* Ge<sub>3</sub>Pd<sub>5</sub>Sc<sub>2</sub> in Cmc2<sub>1</sub>, (131) slab: r2SCAN meta-GGA surface energy γ 1.33 J/m²
* CaCs<sub>3</sub>Cu<sub>4</sub>O<sub>32</sub>S<sub>8</sub> in P1: r2SCAN+U E<sub>form</sub> -1.56 eV/atom
* Cr<sub>2</sub>MnSe<sub>4</sub> in C2/m: r2SCAN meta-GGA volumetric mass density 5.50 g cm⁻³, formation energy ΔE<sub>cp</sub> relative to the most competing phases 27 meV atom⁻¹, cohesive energy 3.77 eV/atom
* In2BiS in I41/amd: r2SCAN+rVV10 volumetric mass density 7.48 g cm⁻³, formation energy ΔE<sub>cp</sub> relative to the most competing phases 79 meV atom⁻¹, cohesive energy 3.02 eV/atom, density of states at the Fermi level 0.27 per eV per atom
* Gd<sub>3</sub>NOSe<sub>2</sub> in C2/m: r2SCAN meta-GGA (remark: the magnetic order is undecided) net magnetization 0.00 μB/atom
* Au<sub>2</sub>BaPt<sub>3</sub> in P6/mmm, (11-21) slab: r2SCAN meta-GGA work function Φ 4.28 eV
* Pt<sub>3</sub>Sc<sub>2</sub>Si<sub>5</sub> in Cmc2<sub>1</sub>, (010) slab: RPBE C adsorption energy (RPBE) 2.31 eV
* O<sub>7</sub>Sb<sub>2</sub>Zn<sub>2</sub> in C2/c: r2SCAN meta-GGA volumetric mass density 5.17 g cm⁻³, formation energy ΔE<sub>cp</sub> relative to the most competing phases 177 meV atom⁻¹, cohesive energy 3.97 eV/atom
* Ba2ThS6 in P42/nmc: r2SCAN meta-GGA incompressibility 50 GPa
* CuSiTi in Pnma, (210) slab: RPBE RPBE molecular adsorption energy of NH<sub>3</sub> -0.92 eV
* N<sub>4</sub>NdTa<sub>2</sub> in Cmcm: r2SCAN meta-GGA volume 12.2 Å3/atom
* TiTe5 in Cmcm, (010) surface: DFT-LDA surface energy γ 0.09 J/m²
* Ge<sub>3</sub>NdV in P6<sub>3</sub>/mmc, (21-30) slab: r2SCAN meta-GGA surface energy γ 1.21 J/m²
* Cl<sub>6</sub>MgRb<sub>4</sub> in R-3c, gap: HSE06, wavelength: 589, thickness: 500: r2SCAN+rVV10 with independent particles and HSE06's gap polarization anisotropy of the absorption onset 0.10 eV, linear absorption coefficient at a wavelength of 589 nm 0.00 per μm, theoretical maximum solar cell efficiency for a film 500 nm thick 0.0 %, ε<sub>∞</sub> (IPA) 2.55, Abbe's number 52.0
* Ag<sub>2</sub>CdS<sub>2</sub>Se<sub>2</sub>Si in C2: G0W0 with spin-orbit coupling calculated E<sub>gap</sub> 1.88 eV
* CaPr2Te4 in I-42d: HSE06 hybrid DFT (remark: 4f levels left out) calculated E<sub>gap</sub> 1.70 eV
* yttrium orthovanadate in I4<sub>1</sub>/amd: derived from HSE06, and from the study of self-trapping (r2SCAN, with the carrier's self-interaction removed), with any spin-orbit correction calculated bandgap with any SOC correction, minus the depth of the electron polaron level 3.21 eV
* BeGeLu in P-6m2: r2SCAN+rVV10 shear modulus of elasticity 92 GPa, Young's modulus (Y) 212 GPa
* Ba3MgTl in Pmc21, (110) surface: r2SCAN+rVV10 surface energy γ 0.49 J/m²
* As<sub>2</sub>CoU in P4/nmm, (102) slab: r2SCAN meta-GGA meta-GGA (r2SCAN) adsorption energy for *O -2.39 eV, meta-GGA (r2SCAN) adsorption energy for *C 2.95 eV, r²SCAN adsorption energy difference ΔE_C* − ΔE_O* 5.34 eV
* GeNi<sub>2</sub>PTb in I4mm, (103) slab: RPBE (remark: on the NiGe side of (103), next to Ge, Ni and Tb) final-state energy E<sub>FS</sub> for H<sub>2</sub> dissociation (adjacent fragments, RPBE) 0.27 eV
* FeGd<sub>3</sub>O<sub>6</sub> in Cmc2<sub>1</sub>: r2SCAN meta-GGA volume 13.9 Å3/atom
* HgPd<sub>12</sub>Zr<sub>3</sub> in P4/mmm: r2SCAN meta-GGA net magnetization 0.00 μB/atom
* AgCuZnSiTe4 in I-4, (110) surface: r2SCAN meta-GGA adsorption energy of intact H<sub>2</sub> (r²SCAN) -0.17 eV
* CoNi<sub>6</sub>Zr<sub>2</sub> in C2/m, double counting: fixed, kelvin: 600: r2SCAN+DMFT at 600 K with a fixed double counting magnetic-ion character at the poorer band edge in DMFT, set to 0 if gapless or if a wide band determines the gap 0.00 %
* Ga<sub>4</sub>O<sub>7</sub>Sr in C2/c: r2SCAN (on a learned potential's structures, which DFT didn't relax again where its forces were small, with any size correction from that potential's own relaxations) E<sub>m</sub>(V_O) along the lowest-barrier path 1.19 eV
* cubic I6 Li1 Rb2 Y1 in Fm-3m, no. 225: r2SCAN+U, at the ground state's structure Ce(III) 5d level depth below E<sub>C</sub> (est.) 0.83 eV
* N<sub>4</sub>Ti<sub>5</sub>Zr in C2/m: r2SCAN meta-GGA shear modulus of elasticity 120 GPa, Young's modulus (Y) 303 GPa
* Ag<sub>2</sub>GeS<sub>2</sub>Te in Imm2: HSE06 hybrid DFT calculated E<sub>gap</sub> 0.98 eV
* NbW<sub>5</sub> in Cmmm: r2SCAN meta-GGA volume 16.2 Å3/atom
* AgBa<sub>2</sub>O<sub>4</sub>Sc in P4/mmm: r2SCAN+rVV10 volume 17.6 Å3/atom
* Ga<sub>10</sub>O<sub>19</sub>Sn<sub>2</sub> in Cmc2<sub>1</sub>: HSE06 hybrid DFT E<sub>form</sub> -1.82 eV/atom